Calculated properties

[DFT (r2SCAN)] InTiMg (#59): 3d-projected electron count per Ti site in the occupied bands = 2.9, DOS-weighted average of E − EF over occupied Ti 3d states = -1.25 eV, 5s-projected electron count per In site in the occupied bands = 1.4, DOS-weighted average of E − EF over occupied In 5s states = -6.06 eV, 5p-projected electron count per In site in the occupied bands = 2.9, DOS-weighted average of E − EF over occupied In 5p states = -2.89 eV